First-principles data

Formula	Space group	Case	Method	Volume per atom [Å³/atom]
Cd3S2Te	Cm	+4.5% biaxial strain in the (001) plane	Stillinger-Weber (force field)	29.4
orthorhombic strontium copper oxide (SrCuO$_{2}$)	Cmcm	-1% uniaxial strain along [010]	HISS	13.7